## alpha-aluminium oxide, Al-site Co (Co<sub>Al</sub>), charge +1, spin 1/2, about C3 symmetry, nucleus: O with 4 Al at 1.84 to 1.98 Å, 3.52 Å from the atom with the most spin, mean of 3 alike
DD-PBE0 on HSE06 geometries results
Fermi contact hyperfine coupling a<sub>iso</sub> of ¹⁷O: -0.56 MHz
electron–nuclear dipolar coupling constant T for ¹⁷O (A∥ = A<sub>iso</sub> + 2T): -0.38 MHz
e²qQ/h for ¹⁷O: 2.38 MHz
site spin magnetisation (Voronoi-cell integration): 0.001 electrons

## monoclinic zirconium oxide, Zr-site Nb next to Zr-site Sc (Nb<sub>Zr</sub>–Sc<sub>Zr</sub>), charge -1, spin 1/2, about C1 symmetry, nucleus: O with 3 Zr at 2.16 to 2.27 Å and 1 Nb at 2.17 Å, 2.17 Å from the atom with the most spin
hybrid DFT (HSE06) results
Fermi contact hyperfine coupling a<sub>iso</sub> of ¹⁷O: 1.60 MHz
electron–nuclear dipolar coupling constant T for ¹⁷O (A∥ = A<sub>iso</sub> + 2T): -3.78 MHz
e²qQ/h for ¹⁷O: -1.13 MHz
nuclear quadrupole coupling asymmetry η: 0.14
site spin magnetisation (Voronoi-cell integration): 0.034 electrons
local p-channel spin population (PAW-sphere projection): 0.008 electrons

## monoclinic HfO2 (space group P21/c), Ca on Hf's site next to N on O's site, charge +2, spin 1/2, on the O site with 3 Hf at a mean 2.08 Å, about C1 symmetry, nucleus: O with 3 Hf at 2.05 to 2.12 Å, 2.59 Å from the atom with the most spin
hybrid DFT (HSE06) results
Fermi contact hyperfine coupling a<sub>iso</sub> of ¹⁷O: -4.54 MHz
electron–nuclear dipolar coupling constant T for ¹⁷O (A∥ = A<sub>iso</sub> + 2T): -3.75 MHz
e²qQ/h for ¹⁷O: -1.01 MHz
nuclear quadrupole coupling asymmetry η: 0.43
site spin magnetisation (Voronoi-cell integration): 0.020 electrons
integrated s spin density inside the atomic PAW sphere: 0.001 electrons